Relaxed structures from a DFT study of a C vacancy near the interface of nitrided SiO2 on the polar faces of 4H-SiC

They can include metastable forms and reference structures, such as a clean host or a free molecule. Learned potentials proposed many of the starting structures, and made any amorphous part.

A periodic cell (C165H6N26O124Si244, charge -1, net moment 1 μB), relaxed in HSE06:
565
Lattice="10.6704 11.089 0 -11.524 11.089 0 -0.4669 -0.38 26.8402" pbc="T T T"
C -3.514 11.757 0.557
C 7.572 11.828 0.571
C 0.256 7.944 0.706
C -9.508 13.123 0.722
C 1.619 13.15 0.74
C 2.874 18.379 0.716
C -0.209 19.035 0.698
C -0.959 2.956 0.819
C -4.746 6.523 0.776
C 3.412 7.283 0.761
C -1.379 14.028 0.814
C 1.241 5.066 0.887
N -2.695 8.778 0.915
N 8.372 8.835 0.9
N -5.678 9.556 0.897
N 5.406 9.701 0.901
N -0.533 10.969 0.925
N 10.546 10.976 0.923
N -6.515 12.436 0.946
N -4.388 14.599 0.947
C 0.792 16.155 0.891
N -1.827 5.831 1.03
N -8.644 10.241 0.97
N 2.471 10.259 0.975
N 4.585 12.517 0.964
N 6.68 14.719 1.004
N -7.375 15.297 0.969
N 3.774 15.394 1.008
N -2.3 16.93 1.016
Si -5.665 15.783 1.171
Si -6.061 7.852 1.316
Si -1.019 9.286 1.321
Si -3.973 9.993 1.275
Si 7.112 10.039 1.282
Si -1.778 12.224 1.325
Si 9.312 12.235 1.329
Si -1.49 20.375 1.303
Si 0.778 3.337 1.438
Si 2.986 5.502 1.444
Si -3.032 7.077 1.426
Si 5.22 7.966 1.363
Si 2.068 8.547 1.369
Si -6.955 10.743 1.387
Si 4.145 10.813 1.405
Si -9.953 11.401 1.385
Si 1.168 11.413 1.39
Si -4.826 12.945 1.362
Si 6.264 13.016 1.379
Si -7.781 13.64 1.375
Si 3.339 13.704 1.397
Si 0.346 14.428 1.442
Si -2.751 15.249 1.429
Si -3.665 18.211 1.423
Si 1.564 19.633 1.352
Si -2.309 4.148 1.457
Si -0.133 6.253 1.489
Si 5.423 15.879 1.467
Si 2.517 16.615 1.454
Si -0.62 17.342 1.478
C -5.663 15.972 3.147
C -6.098 7.776 3.225
C -0.963 9.244 3.231
C -3.961 10.03 3.202
C 7.133 10.054 3.215
C -1.835 12.228 3.227
C 9.264 12.234 3.232
C -4.811 12.941 3.247
C 1.57 19.587 3.248
C -1.393 20.337 3.222
C 0.754 3.339 3.305
C -2.257 4.098 3.322
C 2.893 5.566 3.307
C -0.107 6.295 3.338
C -3.11 7.061 3.299
C 4.985 7.829 3.269
C 2.002 8.51 3.258
C -6.951 10.728 3.271
C 4.139 10.763 3.29
C -9.94 11.469 3.271
C 1.157 11.478 3.276
C 6.289 12.963 3.268
C -7.813 13.672 3.265
C 3.285 13.699 3.29
C 0.32 14.431 3.31
C -2.698 15.185 3.297
C 5.434 15.928 3.329
C 2.455 16.663 3.32
C -0.553 17.387 3.332
C -3.545 18.186 3.315
Si -6.092 14.216 3.835
Si 0.306 1.61 3.895
Si 2.465 3.835 3.915
Si -0.539 4.568 3.934
Si -3.534 5.336 3.939
Si 4.601 6.092 3.869
Si 1.608 6.794 3.917
Si -1.398 7.544 3.919
Si -4.392 8.302 3.876
Si 6.701 8.322 3.888
Si -7.387 9.005 3.88
Si 3.71 9.031 3.898
Si 0.729 9.746 3.89
Si -2.254 10.493 3.856
Si 8.842 10.495 3.856
Si -5.246 11.232 3.889
Si 5.854 11.246 3.9
Si -8.231 11.958 3.904
Si 2.861 11.978 3.918
Si -0.125 12.704 3.896
Si -3.117 13.454 3.884
Si 7.987 13.451 3.905
Si 5.002 14.19 3.918
Si 2.023 14.931 3.931
Si -0.986 15.662 3.921
Si -3.979 16.447 3.866
Si 4.156 17.158 3.925
Si 1.155 17.881 3.917
Si -1.844 18.64 3.907
Si 0.295 20.829 3.882
C -6.086 14.205 5.75
C 0.305 1.614 5.787
C 2.451 3.84 5.799
C -0.543 4.576 5.812
C -3.537 5.332 5.818
C 4.592 6.071 5.775
C 1.595 6.8 5.807
C -1.405 7.544 5.804
C -4.4 8.288 5.783
C 6.698 8.302 5.795
C -7.385 9.007 5.786
C 3.706 9.024 5.803
C 0.728 9.745 5.787
C -2.26 10.486 5.762
C 8.841 10.489 5.766
C -5.247 11.232 5.788
C 5.85 11.24 5.802
C -8.229 11.966 5.795
C 2.862 11.977 5.809
C -0.127 12.704 5.788
C -3.111 13.446 5.779
C 7.989 13.448 5.798
C 5.007 14.192 5.806
C 2.019 14.933 5.813
C -0.978 15.665 5.804
C -3.975 16.421 5.773
C 4.155 17.159 5.81
C 1.16 17.886 5.809
C -1.833 18.635 5.801
C 0.303 20.83 5.782
Si 0.743 3.341 6.408
Si -2.259 4.091 6.411
Si 2.889 5.571 6.402
Si -0.12 6.311 6.412
Si -3.114 7.057 6.424
Si -6.101 7.79 6.424
Si 4.997 7.794 6.412
Si 2.01 8.523 6.431
Si -0.977 9.266 6.415
Si -3.967 10.006 6.408
Si 7.132 10.01 6.415
Si -6.954 10.733 6.414
Si 4.142 10.743 6.426
Si -9.939 11.464 6.398
Si 1.154 11.468 6.405
Si -1.835 12.207 6.391
Si 9.268 12.204 6.397
Si -4.819 12.963 6.395
Si 6.283 12.958 6.425
Si -7.786 13.7 6.392
Si 3.3 13.701 6.421
Si 0.305 14.434 6.41
Si -2.699 15.185 6.387
Si -5.668 15.925 6.401
Si 5.428 15.92 6.43
Si 2.448 16.661 6.421
Si -0.558 17.4 6.409
Si -3.547 18.145 6.404
Si 1.58 19.606 6.425
Si -1.405 20.351 6.412
C -1.405 1.111 8.277
C 0.74 3.343 8.291
C -2.267 4.096 8.284
C -5.247 4.829 8.319
C 2.884 5.57 8.287
C -0.13 6.316 8.29
C -3.114 7.052 8.318
C -6.103 7.783 8.317
C 4.992 7.783 8.309
C -9.091 8.516 8.325
C 2.005 8.518 8.329
C -0.978 9.267 8.309
C -3.97 10.001 8.303
C 7.129 10.004 8.31
C -6.957 10.731 8.312
C 4.141 10.737 8.322
C -9.938 11.458 8.28
C 1.157 11.461 8.285
C -1.835 12.2 8.272
C -4.82 12.96 8.293
C 6.282 12.96 8.315
C -7.784 13.699 8.278
C 3.308 13.702 8.3
C 0.308 14.433 8.294
C -2.7 15.186 8.268
C -5.675 15.917 8.298
C 2.452 16.658 8.302
C -0.56 17.403 8.289
C -3.542 18.137 8.306
C -1.403 20.355 8.309
Si -1.001 2.844 8.863
Si -3.963 3.6 8.938
Si 1.17 5.103 8.882
Si -1.826 5.811 8.932
Si -4.823 6.553 8.947
Si -2.684 8.779 8.938
Si 8.413 8.776 8.933
Si -5.676 9.5 8.944
Si 5.421 9.5 8.944
Si -11.639 10.988 8.931
Si -0.544 10.991 8.932
Si -3.539 11.727 8.923
Si 7.562 11.725 8.935
Si -6.525 12.461 8.928
Si 4.572 12.463 8.943
Si -9.483 13.173 8.876
Si 1.608 13.175 8.886
Si -1.435 13.935 8.857
Si -4.394 14.689 8.922
Si -7.375 15.422 8.935
Si 0.736 16.192 8.889
Si -2.258 16.899 8.924
Si -5.251 17.64 8.933
Si -0.135 19.115 8.949
Si -7.809 7.285 8.958
Si 3.291 7.285 8.951
Si 0.293 8.028 8.951
Si -8.667 10.239 8.951
Si 2.43 10.242 8.955
Si 3.718 15.424 8.952
C -1.011 2.84 10.712
C 1.168 5.114 10.745
C -9.476 13.16 10.739
C 1.619 13.161 10.747
C -1.441 13.93 10.708
C -3.958 3.604 10.833
C -1.824 5.806 10.834
C -4.821 6.55 10.844
C -2.682 8.785 10.832
C -5.683 9.487 10.845
C 5.413 9.487 10.845
C -11.633 10.996 10.838
C -0.537 10.998 10.838
C -3.537 11.728 10.822
C 7.562 11.728 10.832
C -6.532 12.458 10.826
C 4.566 12.461 10.837
C -4.387 14.691 10.82
C -7.376 15.422 10.847
C 0.739 16.202 10.751
C -2.253 16.893 10.829
C -5.249 17.637 10.832
C -3.11 19.872 10.829
C -7.818 7.275 10.866
C 3.28 7.274 10.86
C 0.279 8.023 10.86
C -8.675 10.231 10.864
C 2.423 10.234 10.867
C 3.721 15.424 10.861
C -0.149 19.109 10.859
Si 0.735 3.339 11.133
Si 0.303 14.429 11.137
Si -1.388 1.149 11.43
Si -2.23 4.069 11.434
Si -3.105 7.053 11.433
Si -3.978 10.005 11.445
Si 7.119 10.004 11.447
Si -1.817 12.239 11.428
Si -4.825 12.967 11.429
Si 6.274 12.968 11.438
Si -7.818 13.694 11.45
Si -2.661 15.157 11.43
Si -3.535 18.14 11.427
Si -5.231 4.828 11.48
Si 2.846 5.544 11.482
Si -0.119 6.281 11.484
Si -6.112 7.756 11.494
Si 4.986 7.753 11.486
Si -9.115 8.498 11.486
Si 1.985 8.499 11.481
Si -0.979 9.286 11.471
Si -6.959 10.729 11.454
Si 4.14 10.73 11.457
Si -9.935 11.488 11.495
Si 1.162 11.489 11.498
Si 3.277 13.695 11.46
Si -5.66 15.915 11.467
Si 2.416 16.635 11.491
Si -0.551 17.369 11.485
Si -1.407 20.373 11.47
C 0.734 3.332 12.858
C 0.303 14.421 12.861
C -1.371 1.175 13.329
C -3.098 7.064 13.299
C -3.988 10.013 13.33
C 7.107 10.013 13.334
C -6.964 10.711 13.345
C 4.136 10.715 13.348
C -1.8 12.264 13.328
C -4.843 12.976 13.299
C 6.256 12.978 13.307
C -3.529 18.15 13.292
C -2.193 4.054 13.353
C -5.191 4.836 13.396
C 2.824 5.503 13.423
C -0.129 6.255 13.439
C -6.132 7.724 13.418
C 4.967 7.721 13.409
C -9.136 8.484 13.374
C 1.967 8.486 13.367
C -0.986 9.317 13.382
C -7.837 13.704 13.359
C 3.259 13.706 13.369
C -2.626 15.141 13.352
C -5.621 15.921 13.384
C 2.394 16.594 13.432
C -0.562 17.343 13.44
C -1.416 20.403 13.381
C -9.936 11.507 13.485
C 1.163 11.51 13.487
Si 0.357 1.844 13.881
Si -2.691 2.361 13.918
Si 2.21 3.738 13.873
Si -0.373 4.385 13.887
Si -3.43 5.337 13.921
Si -7.421 8.983 13.93
Si 3.684 8.984 13.919
Si -2.296 10.558 13.936
Si 8.801 10.558 13.933
Si -5.271 11.252 13.929
Si 5.827 11.254 13.938
Si -0.072 12.932 13.883
Si -3.122 13.448 13.918
Si 1.779 14.827 13.879
Si -0.805 15.473 13.889
Si -3.865 16.424 13.913
Si -1.419 7.588 13.955
Si -4.399 8.27 13.963
Si 6.697 8.267 13.959
Si -8.193 11.98 13.988
Si 2.906 11.981 13.998
Si -6.104 14.218 13.978
Si 4.993 14.22 13.986
Si -1.854 18.675 13.954
Si -6.547 5.963 14.058
Si 4.551 5.96 14.05
Si 1.566 6.734 14.076
Si -10.386 9.745 14.065
Si 0.718 9.746 14.06
Si 1.13 17.819 14.084
C 0.735 3.302 15.171
C 0.302 14.39 15.174
H -4.381 8.271 15.443
H 6.71 8.265 15.439
O -3.13 5.464 15.532
O 3.489 8.94 15.542
O -3.586 16.553 15.529
O -2.708 2.192 15.557
O -7.629 8.936 15.553
O -2.55 10.738 15.571
O 8.552 10.74 15.568
O -7.889 12.06 15.61
O 3.213 12.06 15.622
O -3.142 13.275 15.558
O 4.554 5.665 15.692
N -1.587 7.787 15.67
N -5.227 11.497 15.67
N 5.873 11.505 15.682
N -6.149 14.189 15.741
N 4.944 14.193 15.748
O 4.125 16.762 15.7
N -2.037 18.873 15.669
N 0.742 9.43 15.804
N 0.295 20.514 15.813
N 1.631 6.798 15.855
N 1.183 17.878 15.867
Si -3.609 11.838 16.18
Si 7.497 11.844 16.177
H 0.72 3.274 16.259
Si -8.985 8.43 16.286
Si 2.133 8.439 16.274
Si -6.471 12.549 16.267
Si 4.627 12.556 16.284
H 0.285 14.361 16.262
Si -2.102 6.331 16.431
Si -2.553 17.414 16.425
O -0.734 5.453 16.702
Si -0.608 8.785 16.694
Si -6.51 15.573 16.73
Si 4.589 15.579 16.733
O -1.184 16.535 16.684
Si -1.062 19.871 16.698
Si 0.615 6.265 17.176
Si 0.154 17.347 17.184
O -4.958 5.153 17.708
O 0.03 7.688 17.717
O -5.407 16.249 17.723
O -0.426 18.773 17.723
O -2.876 6.773 17.751
O -8.538 8.403 17.816
O 2.586 8.432 17.802
O -1.278 9.721 17.829
O -3.627 11.933 17.761
O 7.507 11.942 17.757
O -7.601 14.995 17.828
O 3.501 15.018 17.843
O -3.306 17.838 17.761
O -1.75 20.791 17.838
O -6.63 12.577 17.88
O 4.471 12.604 17.9
Si -4.204 6.315 18.535
Si -4.654 17.425 18.536
O 1.17 5.668 18.603
O 0.654 16.735 18.627
O -5.142 7.62 18.734
O 5.947 7.66 18.682
Si -7.538 13.639 18.727
Si 3.573 13.671 18.757
O 0.246 0.663 18.862
O -0.164 11.78 18.884
O -9.024 13.046 18.932
O 2.089 13.079 18.978
Si -1.078 10.482 19.237
Si 9.992 10.468 19.241
Si 7.182 11.449 19.247
Si 2.455 8.864 19.334
O -5.081 10.29 19.298
O 6.009 10.328 19.274
O 2.053 10.427 19.347
Si -3.92 11.427 19.257
Si -8.664 8.83 19.352
O -9.065 10.395 19.36
Si -9.819 11.814 19.567
Si 1.295 11.836 19.591
Si -5.586 8.803 19.749
Si 5.521 8.833 19.718
O -2.54 10.8 19.765
O 8.54 10.802 19.796
O -3.619 5.749 19.924
Si 0.698 6.379 20.027
O -7.18 8.751 19.973
O 3.932 8.781 19.968
O -4.105 16.912 19.96
O -0.931 6.151 20.132
O 1.412 7.856 20.064
O -4.148 12.759 20.136
O 6.968 12.793 20.109
Si 0.211 17.446 20.059
O 0.964 18.908 20.089
O -6.905 13.806 20.19
O 4.203 13.868 20.222
O -1.425 17.283 20.238
O -0.376 9.832 20.584
O -0.819 20.915 20.587
Si -2.265 5.446 20.76
O -2.658 14.922 20.827
Si -2.777 16.553 20.816
O -2.152 3.815 20.875
O 6.208 8.462 21.115
O -4.923 8.445 21.166
O -10.085 11.946 21.171
O 1.034 11.936 21.199
Si -3.182 2.641 21.333
Si -3.654 13.743 21.333
O 1.243 5.72 21.404
O 0.775 16.727 21.401
Si -6.438 13.621 21.721
Si 4.712 13.674 21.74
Si -10.871 10.68 21.847
Si 0.226 10.675 21.86
O -5.032 14.416 21.89
O 6.134 14.439 21.889
O -2.503 6.048 22.229
O -3.454 10.36 22.156
O -6.096 12.099 22.176
O 5.037 12.136 22.154
O 7.752 10.188 22.268
O -3.09 17.012 22.327
Si 6.604 9.094 22.529
Si -4.472 9.171 22.519
O 8.162 12.794 22.469
O -2.916 12.881 22.489
O -7.641 14.092 22.667
O -0.529 0.071 22.811
O -9.811 9.904 22.796
O 1.26 9.892 22.835
O -0.987 11.16 22.785
O 3.579 14.177 22.755
Si 1.339 5.77 23.013
Si 8.569 11.333 23.043
Si -2.554 11.388 23.005
Si 0.88 16.834 23.007
O -5.725 9.789 23.316
O 5.359 9.802 23.261
O -3.732 8.096 23.418
O 1.743 4.282 23.459
Si -3.332 6.551 23.5
O 2.476 6.801 23.522
O 7.086 7.905 23.451
Si 4.886 11.31 23.54
O 1.431 15.423 23.533
O 1.93 17.968 23.461
Si -6.225 11.294 23.578
Si -3.854 17.525 23.644
O -4.658 5.65 23.708
O -0.029 6.167 23.766
O -0.505 17.179 23.75
Si 3.08 3.545 23.948
O -7.781 11.256 23.924
O 3.323 11.285 23.854
Si 2.78 14.719 24.041
O -5.008 16.51 24.144
Si -9.058 10.319 24.179
Si 2.091 10.31 24.177
O -2.913 11.062 24.564
O 8.21 11.098 24.615
O 4.079 4.553 24.674
O -6.493 7.282 24.651
Si -5.784 5.835 24.842
O -2.412 6.518 24.805
Si -8.085 7.485 24.798
O -5.367 11.958 24.799
O 5.735 11.95 24.78
O 3.795 15.738 24.777
O -2.816 17.71 24.845
O 4.7 7.107 24.903
Si 3.115 7.444 24.857
O -8.532 9.009 24.933
O 2.709 8.998 24.871
O -8.955 13.528 24.997
Si 5.232 5.571 25.108
Si -0.921 6.052 25.115
O -10.04 11.151 25.145
O 2.246 13.594 25.07
Si -1.36 17.135 25.128
O -0.091 2.102 25.23
O 1.153 11.178 25.166
O -0.441 13.226 25.233
O -3.202 13.414 25.348
O -2.824 2.381 25.358
O -1.064 4.462 25.462
Si -3.9 11.934 25.528
Si 7.185 11.966 25.54
O -1.54 15.545 25.457
Si 1.381 1.587 25.691
Si 1.034 12.711 25.705
Si -1.36 2.913 25.841
Si -1.755 13.984 25.84
O 2.168 17.771 26.148
O -0.655 18.217 26.145
O -4.987 5.876 26.235
O 2.57 6.729 26.21
O -0.268 7.144 26.153
H 0.811 4.689 26.639
H 0.373 15.775 26.642
O -5.973 16.346 26.653
